Calculated properties

reactant complex (RC) for the abstraction RhH(CO)$_{4}$(g) + O(g) → Rh(CO)$_{4}$(g) + OH(g), triplet by ωB97X-D3(BJ) → d(Rh–H) for the bond broken by the reaction 1.58 Å, bond order (Mayer) of the Rh–H bond broken on going from reactants to products 0.87, r(O–H) for the bond made in the reaction 2.45 Å, Mayer bond order of the O–H bond formed in the reaction 0.04
gas-phase conversion of RhH(CO)$_{4}$ to Rh(CH$_{3}$S)(CO)$_{4}$ via protonolysis by CH$_{3}$SH with release of H$_{2}$ by ωB97X-D3(BJ) → length of the reacting Rh–H bond in the first reactant 1.58 Å, MBO of the reacting Rh–H bond in reactant 1 0.78, Hirshfeld atomic charge on rhodium in reactant 1 0.16 e, separation between the H and S atoms of the second reactant's reacting bond 1.34 Å, Mayer bond index for the H-S bond that reacts in the second reactant 0.98